compound  symmetry  system  functional  remark  result  experimental value
rock-salt PbTe  Fm-3m  (001) surface, 9.6 Å film  HSE03  -  ionisation energy 4.66 eV  PbTe (Fm-3m): ionisation energy 5 eV (sum of gap and electron affinity)
Co$_2$ZrSi$_2$  Fmmm  -  LDA  -  density of states within about 0.4 eV of the Fermi energy 0.575 states/eV per atom  -
K$_2$AuSb  Cmcm  -  HSE06  -  calculated band gap 1.54 eV  -
rocksalt hafnium(III) nitride  Fm-3m  carbon-on-nitrogen substitution, 1-in-16 replacement  GGA-PBE  -  cell parameter a 4.555 Å; mean distance between the dopant and its 6 nearest neighbours 2.256 Å; atomic volume change ΔΩ/Ω$_0$ 0.450 %  -
Al$_5$InP$_3$As$_3$  Cm  (010)-oriented surface, 17.9 Å thin film  HSE06@PBE  -  calculated lowest direct bandgap 2.189 eV  -
HgFeAl4S8  #216  neutral sulfur vacancy (next to 3 Al and 1 Hg), 28 atoms per supercell  GGA-PBEsol  -  mean radial shift ⟨Δr⟩ of the defect's first neighbours (negative if inward) -0.274 Å; maximum change in position of a host atom 1.453 Å  -
ordered AlP$_{0.5}$As$_{0.5}$  R3m  germanium-on-arsenic substitution, 1-in-7 replacement  PET-OMAD-S+D3(BJ) (machine-learned potential)  -  substitution energy E$_{sub}$ 1.79 eV  -
ordered W$_{0.5}$Mo$_{0.5}$N  P3m1  (11-20)-oriented surface, 4.4 Å thin film  GGA-PBEsol  doubtful: it includes the strain energy of another functional's geometry  surface energy per unit area 1.66 J/m^2  -